Computed values

- TiTa2Ir (space group Ama2), 193Ir Mössbauer spectrum: r2SCAN QS(Ir) -0.70 mm/s, EFG Vzz (Ir) -4.07 ×10²¹ V/m², Ir-site field-gradient asymmetry parameter 0.83